compound & space group & case & functional & remark & result \\
\hline
CdZn3O4 & P3m1 & N substituting for O (site 3 of 8), 1 in 24 & DFT-PBE & doubtful: the moment doesn't fit the electron count, so bands are partly filled on this k-mesh & net spin magnetisation per cell 0.750 μB; maximum local spin moment 0.239 μB \\
SiGe2N4 & P21/m & - & hybrid DFT (HSE06) & - & calculated band gap 4.21 eV \\